Calculated properties

HSE06 hybrid DFT predicts that Ag<sub>2</sub>CuSbS<sub>4</sub> [#82] has a m<sub>e</sub>* of 0.16 m_e.
SCAN+rVV10 gives HfSn2S2Se4 [P3m1] a m<sub>e</sub>* of 0.42 m_e.
HSE03 predicts that BaHfIrAl [#216] has a m<sub>e</sub>* of 0.23 m_e.
DFT (PBEsol) gives NaAgHgSiTe4 [I-4] a m<sub>e</sub>* of 0.09 m_e.
GLLB-SC gives Cd<sub>3</sub>ZnTe<sub>4</sub> [#156] a m<sub>e</sub>* of 0.09 m_e.
DFT (PBEsol) gives SrGeP<sub>2</sub> [#122] a m<sub>e</sub>* of 0.37 m_e.
r2SCAN meta-GGA gives KAgSO<sub>4</sub> [#82] a m<sub>e</sub>* of 0.62 m_e.
r2SCAN meta-GGA predicts that ZnCdAl<sub>4</sub>O<sub>8</sub> [#12] has a m<sub>e</sub>* of 0.33 m_e.
HSE06 hybrid DFT gives In<sub>2</sub>Ga<sub>5</sub>As<sub>6</sub>Sb [#160] (remark: doubtful: the gap is so narrow that the bands may be inverted) a m<sub>e</sub>* of 0.03 m_e.
r2SCAN+D4 gives KLi<sub>2</sub>BiS<sub>4</sub> [#121] a m<sub>e</sub>* of 0.65 m_e.
DFT-LDA predicts that SnZn<sub>3</sub>SSe<sub>3</sub> [#25] has a m<sub>e</sub>* of 0.30 m_e.
r2SCAN+SOC gives Ra2SeF2 [I4/mmm] a m<sub>e</sub>* of 0.27 m_e.